DFT results

Task: estimate the MACE-MPA-0 (machine-learned potential) result for ordered HgS0.25Se0.75 (Cm) (with the lattice vectors of Cd4SSe3).
Answer: lowest q = 0 optical phonon frequency ν_opt (minus sign if imaginary) 16.85 1/cm

Task: estimate the DFT-PBEsol result for Li2CdSiSe4 (I-42m).
Answer: B0 38 GPa

Q: What does SevenNet-l3i5 (machine-learned potential) give for Ta4Ti3 (P6/mmm)?
A: The B0 is 170 GPa.

Q: What does DFT-PBEsol give for InAuSn (I4/mmm) (remark: without LO-TO splitting)?
A: The highest phonon wavenumber at q = 0 (without LO–TO splitting) is 159 1/cm.

Q: What does PBEsol+D3(BJ) give for CdZn2Se3 (P3m1) (at 1.5 GPa) (remark: without LO-TO splitting)?
A: The highest phonon wavenumber at q = 0 (without LO–TO splitting) is 250 1/cm.

Q: What does r2SCAN+rVV10 give for HfNiSi4 (C2/m)?
A: The density of states N(E) averaged over approximately EF ± 0.4 eV is 0.324 states/eV per atom.

Task: estimate the r2SCAN+D3(BJ)-ATM result for RbAuF6 (R-3) (remark: without LO-TO splitting).
Answer: highest phonon wavenumber at q = 0 (without LO–TO splitting) 625 1/cm

Q: What does DFT-HSE06 give for Pb4HgZnTe6 (P3m1)?
A: The calculated band gap Eg is 1.05 eV.

Q: What does AK13 give for Mg2ZnN2 (I4/mmm) (at 16 GPa)?
A: The calculated band gap Eg is 0.59 eV.

Task: estimate the PET-OMat-S (machine-learned potential) result for Nb2CuCS2 (P3m1) (biaxially strained by -1.5% in the (11-20) plane).
Answer: lowest q = 0 optical phonon frequency ν_opt (minus sign if imaginary) 86.12 1/cm

Q: What does DFT-PBEsol give for CaMg2S3 (Immm) (remark: without LO-TO splitting)?
A: The highest phonon wavenumber at q = 0 (without LO–TO splitting) is 326 1/cm.

Q: What does HSE12s give for BaMgB2O5 (C2) (biaxially strained by +1% in the (100) plane, cell otherwise fixed)?
A: The calculated smallest direct gap is 6.718 eV, the E(ε) − E(0) is 1.134 meV/atom and the ⟨σ∥⟩ (tension positive) is 1.364 GPa.